First-principles data

crystal & system & method & remark & result \\
\hline
amorphous In2O3 & O atom (neighbours In at 2.16 Å (which has 5 O), In at 2.19 Å (5 O), In at 2.19 Å (3 O), In at 2.29 Å (5 O); 3.61 Å from the defect) at an O vacancy holding one H (charge 0; as H on metal; the missing O was bonded to 3 In; nearest metals In at 2.1 Å, In at 2.5 Å, In at 2.5 Å, In at 3.3 Å and In at 3.6 Å) & r²SCAN & not checked against measurements; a learned potential made the glass; it may ionize in a larger cell; this form is never the stable one in HSE06 & ¹⁷O a_iso -55.9 MHz; smallest-magnitude ¹⁷O A-tensor principal component -47.9 MHz; ¹⁷O hyperfine coupling Ayy (intermediate-magnitude principal value) -48.0 MHz; principal ¹⁷O HFCC (largest in magnitude) -72.0 MHz \\
the aqueous cleavage of the Si-Si bond of Si(OH)3-SiH3 (a cluster model of silicon) by water (helped by HF) & 3 further explicit waters, etchant at 1 mol/L, associative path & ωB97M-V/C-PCM//B3LYP-D4 & this method missed its lab check; in ωB97M-V/SMD it lies below a neighboring minimum, so is no barrier from that side & first transition-state free energy referenced to the reactants at infinite separation (silicon–oxygen bond formation, 25 °C) 63.9 kJ mol⁻¹ \\
F2 adsorbed on bare MgO(100) & coverage 0.71 per nm², reacted: split into 2 × F (on Mg), 1 F-F bond opened & r²SCAN+rVV10 & not checked against measurements & E_ads for reactive adsorption from the gas phase (negative if exothermic) -4.34 eV \\
anatase (TiO₂) & Li in an interstitial position (Liᵢ) & r²SCAN & - & net atomic charge of Li from Bader analysis, defect charge state +1 0.88 e \\